DFT results

We ran RPBE ΔSCF on r2SCAN+rVV10 geometries on a surface Ir atom (bonded to 9 Ir, and to Cl of the adsorbate; 0.1 Å above the adsorbate-free surface's top heavy atom; one of 2 alike) beside intact adsorbed AlCl3 on adsorbate-free Ir (111) facet (coverage 0.98 per nm²) (remark: its lab check passed, but had no case like this) and found that its iridium 4f7/2 electron binding energy below the Fermi level after calibration against a single experimental peak is 60.58 eV and its Ir 4f7/2 binding energy shift relative to the substrate peak is -0.23 eV.